Compound; Symmetry; Theory; Remark; Highest Γ-point phonon frequency [cm-1]
Sr3GeO5; I4/mcm; r2SCAN0; without LO-TO splitting; 830
AgZn2InS4; I-4; DFT-HSE06; without LO-TO splitting; 322
Li4Ni3Sn(PO4)4; Pm; r2SCAN+U; without LO-TO splitting; 1124
Ga2SbP; P-4m2; HSEsol; without LO-TO splitting; 339